Cu5 Ga3 Sc2 (041) in Cmc2₁ / r²SCAN / surface energy σ: 1.56 J m-2
Ba1 O9 Sn4 (10-10) in P321 / r²SCAN / surface energy σ: 1.19 J m-2